Calculated properties

ordered Mg0.5Cd0.5Te0.25Se0.75 (3 0 -1) in No. 5, terminated by Mg2Cd2TeSe3 over Mg2Cd2TeSe3, from the bulk band edges by r²SCAN+rVV10 -> electron affinity 4.16 eV
Sr2YInS5 (1 0 0) in No. 36, terminated by half a plane of Sr2YInS5 over Sr2YInS5, from the bulk band edges by hybrid DFT (HSE06) -> electron affinity 2.87 eV
BaMgF4 in Cmcm, (110) surface, ending in F over Ba, from the bulk band edges by hybrid DFT (HSE06) -> electron affinity -0.97 eV
AgAuCl4 (silver tetrachloroaurate) in No. 15, (0 0 1) slab, terminated by half a plane of Ag over Cl, from the bulk band edges by hybrid DFT (HSE06) -> electron affinity 5.82 eV
Zn4O3S (1 0 2) in No. 121, terminated by Zn over Zn2O3S, from the bulk band edges by hybrid DFT (HSE06) -> electron affinity 4.55 eV
CaPdF6 (01-12) in No. 148, terminated by F over 2 F, from the bulk band edges by DFT (r2SCAN) -> electron affinity 6.48 eV
NaUO2(BO3) in No. 57, (1 0 0) slab, terminated by Na over O, from the bulk band edges by DFT (r2SCAN) -> electron affinity 4.05 eV
MgAlON in Pca21, (110) surface, ending in MgO over AlN, from the bulk band edges by DFT (r2SCAN) -> electron affinity 1.54 eV
CaTiN2 (0 1 0) in No. 59, terminated by CaTiN2 over CaTiN2, from the bulk band edges by DFT (r2SCAN) -> electron affinity 2.85 eV
Cd2BeO3 (3 1 0) in No. 36, terminated by O over Cd, from the bulk band edges by hybrid DFT (HSE06) -> electron affinity 4.05 eV
ordered GaAs0.25P0.75 (1 0 0) in No. 215, terminated by half a plane of Ga over AsP, from the bulk band edges by hybrid DFT (HSE06) -> electron affinity 3.19 eV
ordered Cd0.5Zn0.5S (0 1 0) in No. 26, terminated by CdS over Zn, from the bulk band edges by DFT (r2SCAN) -> electron affinity 4.13 eV
βII-lithium manganese silicate (1 2 0), terminated by Li over MnO, O and LiO, from the bulk band edges by hybrid DFT (HSE06) -> electron affinity 0.67 eV
Ba2CaMgAl2F14 in C2/c, (001) surface, ending in half a plane of Ca over F, from the bulk band edges by hybrid DFT (HSE06) -> electron affinity -0.55 eV
Cu2CdSnTe3S in Cm, (110) surface, ending in half a plane of Cd over Te, from the bulk band edges by hybrid DFT (HSE06) -> electron affinity 4.46 eV
SrZr4(AsO4)6 (10-14) in No. 148, terminated by O over Zr2O2, from the bulk band edges by hybrid DFT (HSE06) -> electron affinity 2.26 eV
LiLa2ReO6 in P21/c, (001) surface, ending in La2O2 over 2 O, from the bulk band edges by DFT (r2SCAN) -> electron affinity 1.99 eV
Ba3V2O7 (1 1 2) in No. 139, terminated by BaO over 2 O, from the bulk band edges by r²SCAN+U -> electron affinity 2.95 eV
BaMg2OsH8 (0 0 1) in No. 131, terminated by half a plane of BaH2 over H, from the bulk band edges by DFT (r2SCAN) -> electron affinity 1.66 eV
Ba2ZnAsN in P21/m, (001) surface, ending in Ba over As, from the bulk band edges by r²SCAN+rVV10 -> electron affinity 1.59 eV
CdInAsS in R3m, (01-18) surface, ending in CdInAsS over CdInAsS, from the bulk band edges by r²SCAN+rVV10 -> electron affinity 4.89 eV
HfNb3O6 (21-34) in No. 148, terminated by Hf0.5Nb0.5O2 (out of HfNb3O6) over Hf0.5Nb2.5O4 (out of HfNb3O6) and HfNb3O6, from the bulk band edges by DFT (r2SCAN) -> electron affinity 2.34 eV
α-ferric oxyhydroxide (0 0 1), terminated by H over half a plane of O, half a plane of O and Fe, from the bulk band edges by hybrid DFT (HSE06) -> electron affinity 4.58 eV
Sr2ZnN2 (1 0 1) in No. 139, terminated by Sr over N, from the bulk band edges by hybrid DFT (HSE06) -> electron affinity 0.50 eV
BaNb8O14 (1 1 0) in No. 55, terminated by Ba2O2 over Nb, from the bulk band edges by DFT (r2SCAN) -> electron affinity 2.54 eV
KCu2VS4 in Ama2, (010) surface, ending in S over K, from the bulk band edges by DFT (r2SCAN) -> electron affinity 3.29 eV
ZrO2 in Pca21, (010) surface, ending in O over Zr, O and O, from the bulk band edges by hybrid DFT (HSE06) -> electron affinity 2.91 eV [expt.: ZrO2 (phase not stated): electron affinity 2.07 eV]
Cu2InGaSe4 in I-4, (101) surface, ending in Se over Ga, from the bulk band edges by hybrid DFT (HSE06) -> electron affinity 4.61 eV
Ge(SeO3)2 in P21/c, (001) surface, ending in O over Se, from the bulk band edges by hybrid DFT (HSE06) -> electron affinity 2.25 eV
ScV3O9 in C2/c, (100) surface, ending in half a plane of Sc over O, from the bulk band edges by hybrid DFT (HSE06) -> electron affinity 4.98 eV
CaMoO3 (1 0 0) in No. 14, terminated by CaO over O, from the bulk band edges by r²SCAN+U -> electron affinity 1.64 eV
Ba5Mo2N7 (1 1 1) in No. 2, terminated by Ba over Ba, N, N, N, 2 Ba, BaN, N, N and Mo, from the bulk band edges by DFT (r2SCAN) (remark: The ionisation energy lies outside the usual range, so it may be wrong) -> electron affinity 0.19 eV